Computed values

When ZrTi₂AuN (P4/mmm) is calculated with r2SCAN, the enthalpy of formation is -1.1 eV atom⁻¹.
We ran r2SCAN on TiNbMo (P3̄m1) and found that its maximum magnetic moment on an individual atom is 0.51 Bohr magnetons, its μ_0M_s is 0.11 T, its magnitude of the spin polarization at the Fermi level is 5 % and its magnetic energy difference ΔE = E_other − EFM (lowest-energy other order) is 1 meV per magnetic atom.